Q: What does DFT-r2SCAN give for Sc10C3O8 (R-3m)?
A: The elongation of the Wulff shape is 1, the sphericity of the equilibrium crystal shape is 0.60 and the formation energy at a particle size of 5 nm is -2.610 eV/atom.

Q: What does DFT-r2SCAN give for Sc2Zr2GeS8 (C2/m)?
A: The elongation of the Wulff shape is 1.03, the flatness of the equilibrium crystal shape is 6.04, the surface area fraction of the dominant form on the equilibrium crystal shape is 75 %, the area-weighted mean surface energy from the Wulff construction is 0.18 J m⁻², the formation energy at a particle size of 5 nm is -1.618 eV/atom and the sphericity of the equilibrium crystal shape is 0.55.